{"compound": "Hf2Se", "space_group": "P-3m1", "method": "r2SCAN+rVV10", "net magnetization [μB/atom]": 0.0}